DFT results

We ran r²SCAN+rVV10 on orthorhombic CuCs$_2$Br$_2$Cl$_2$ [#64] and found that its net magnetization is 0.1 Bohr magnetons per atom.
When rhombohedral PdNi$_3$Co$_2$ [#166] is calculated with r²SCAN, the net magnetization is 1.1 Bohr magnetons per atom.
When cubic ZnBiBa$_2$O$_6$ [#225] is calculated with r²SCAN, the net magnetization is 0.1 Bohr magnetons per atom.
When tetragonal Al$_5$Mn$_3$ [#139] is calculated with r²SCAN, the net magnetization is 0.3 Bohr magnetons per atom.
We ran r²SCAN+U+rVV10 on monoclinic TiLiK$_2$Br$_6$ [#14] and found that its net magnetization is 0.1 Bohr magnetons per atom.
We ran r²SCAN on monoclinic AlAu$_6$Ti [#12] and found that its net magnetization is 0.0 Bohr magnetons per atom.
When Co3U2O8 [Pnnm] is calculated with r²SCAN+U, the net magnetization is 0.0 Bohr magnetons per atom.
We ran r²SCAN+U on Na5U2Cl12 [P-1] and found that its net magnetization is 0.3 Bohr magnetons per atom.
We ran r²SCAN+rVV10 on orthorhombic PuAlBa$_2$S$_5$ [#36] and found that its net magnetization is 0.6 Bohr magnetons per atom.
We ran r²SCAN+rVV10 on monoclinic Ac$_2$CeCs$_3$Te$_6$ [#12] and found that its net magnetization is 0.1 Bohr magnetons per atom.
We ran r²SCAN on rock-salt neptunium monophosphide and found that its net magnetization is 1.9 Bohr magnetons per atom.
When orthorhombic AmMnO$_3$ [#62] is calculated with r²SCAN+U, the net magnetization is 0.4 Bohr magnetons per atom.